Computed values

DFT (r2SCAN) predicts that an O atom (bonded to 1 In and 2 Zn; 3.56 Å from the defect) at interstitial H (charge -1; as a hydroxyl; nearest metals Ga at 2.5 Å, Ga at 2.7 Å, In at 2.7 Å, Ga at 3.3 Å and Zn at 3.3 Å) in reduced-density amorphous InGaZnO₄ (ρ = 5.24 g cm⁻³) (remark: not checked against measurements; a learned potential made the glass; metals trap two of the electrons, and in HSE06 such forms are almost never as stable as charge +1; includes a lasting rearrangement of the glass; without the cell's charged background, about 0.2 eV higher per unit of positive charge; with the core hole its sign may differ) has a ΔEB(O 1s, initial state) with respect to the pristine-film O average of -0.41 eV and a change in the atom's initial-state O 1s binding energy on introducing the defect of -0.11 eV.
DFT (r2SCAN) predicts that an O atom (bonded to 3 In; 3.11 Å from the defect) at interstitial H (charge -1; as a hydroxyl; nearest metals In at 2.6 Å, In at 2.7 Å, In at 3.0 Å, In at 3.0 Å and In at 3.1 Å) in amorphous In-Ga-Zn oxide (In:Ga:Zn = 3:1:2) (remark: not checked against measurements; a learned potential made the glass; the structure isn't a minimum in HSE06; it may ionize in a larger cell; metals trap two of the electrons, and in HSE06 such forms are almost never as stable as charge +1; includes a lasting rearrangement of the glass; without the cell's charged background, about 0.2 eV higher per unit of positive charge; with the core hole its sign may differ) has a ΔEB(O 1s, initial state) with respect to the pristine-film O average of -0.41 eV and a change in the atom's initial-state O 1s binding energy on introducing the defect of 0.11 eV.
DFT (r2SCAN) predicts that an O atom (bonded to 2 Ga and 2 Zn; 2.77 Å from the defect) at an O vacancy (charge 0; the missing O was bonded to 1 In and 2 Ga; nearest metals Ga at 1.6 Å, Ga at 1.6 Å, In at 2.7 Å, Ga at 3.2 Å and Zn at 3.3 Å) in amorphous In-Ga-Zn-O (In:Ga:Zn = 2:1:2) (remark: not checked against measurements; a learned potential made the glass; with the core hole its sign may differ) has a ΔEB(O 1s, initial state) with respect to the pristine-film O average of -0.02 eV and a change in the atom's initial-state O 1s binding energy on introducing the defect of -0.18 eV.
DFT (r2SCAN) gives an O atom (bonded to 4 Zn; 3.66 Å from the defect) at interstitial H (charge -1; as a hydroxyl; nearest metals Zn at 2.3 Å, Zn at 2.4 Å, Zn at 2.5 Å, Zn at 2.7 Å and Zn at 2.9 Å) in amorphous In-Zn oxide (In:Zn = 1:3) (remark: not checked against measurements; a learned potential made the glass; it may ionize in a larger cell; metals trap two of the electrons, and in HSE06 such forms are almost never as stable as charge +1; includes a lasting rearrangement of the glass; without the cell's charged background, about 0.2 eV higher per unit of positive charge; with the core hole its sign may differ) a ΔEB(O 1s, initial state) with respect to the pristine-film O average of -0.21 eV and a change in the atom's initial-state O 1s binding energy on introducing the defect of 0.07 eV.
DFT (r2SCAN) gives an O atom (bonded to 3 In; to 3 In and 1 Zn without the defect; 2.99 Å from the defect) at an O vacancy holding one H (charge -1; as H on metal; the missing O was bonded to 4 In; nearest metals In at 1.9 Å, In at 2.2 Å, In at 2.3 Å, In at 2.7 Å and Zn at 2.9 Å) in a-InZnO (In:Zn = 1:2) (remark: not checked against measurements; a learned potential made the glass; it may ionize in a larger cell; metals trap two of the electrons, and in HSE06 such forms are almost never as stable as charge +1; without the cell's charged background, about 0.2 eV higher per unit of positive charge; with the core hole its sign may differ) a ΔEB(O 1s, initial state) with respect to the pristine-film O average of -0.19 eV and a change in the atom's initial-state O 1s binding energy on introducing the defect of -0.30 eV.
DFT (r2SCAN) gives an O atom (bonded to 3 In and 1 Ga; 3.90 Å from the defect) at interstitial H (charge -1; as H on metal; nearest metals Ga at 1.5 Å, Ga at 3.0 Å, In at 3.0 Å, Ga at 3.1 Å and Ga at 3.2 Å) in amorphous In-Ga oxide (In:Ga = 3:1) (remark: not checked against measurements; a learned potential made the glass; usually not the lowest form at this charge; without the cell's charged background, about 0.2 eV higher per unit of positive charge; with the core hole its sign may differ) a ΔEB(O 1s, initial state) with respect to the pristine-film O average of 0.62 eV and a change in the atom's initial-state O 1s binding energy on introducing the defect of -0.11 eV.
DFT (r2SCAN) predicts that an O atom (bonded to 2 In and 2 Zn; 3.27 Å from the defect) at an O vacancy holding one H (charge -1; as H on metal; the missing O was bonded to 3 In and 1 Zn; nearest metals Zn at 1.9 Å, In at 2.2 Å, In at 2.2 Å, In at 2.8 Å and Zn at 3.5 Å) in amorphous In-Ga-Zn-O (In:Ga:Zn = 2:1:1) (remark: not checked against measurements; a learned potential made the glass; it may ionize in a larger cell; metals trap two of the electrons, and in HSE06 such forms are almost never as stable as charge +1; without the cell's charged background, about 0.2 eV higher per unit of positive charge; with the core hole its sign may differ) has a ΔEB(O 1s, initial state) with respect to the pristine-film O average of -0.12 eV and a change in the atom's initial-state O 1s binding energy on introducing the defect of 0.04 eV.
DFT (r2SCAN) predicts that an O atom (bonded to 3 Ga; 3.91 Å from the defect) at interstitial H (charge +1; as a hydroxyl; nearest metals Ga at 2.4 Å, Ga at 2.5 Å, Ga at 2.6 Å, Ga at 2.7 Å and Ga at 3.2 Å) in amorphous Ga2O3 (remark: not checked against measurements; a learned potential made the glass; without the cell's charged background, about 0.2 eV higher per unit of positive charge; with the core hole its sign may differ) has a ΔEB(O 1s, initial state) with respect to the pristine-film O average of -0.46 eV and a change in the atom's initial-state O 1s binding energy on introducing the defect of -0.03 eV.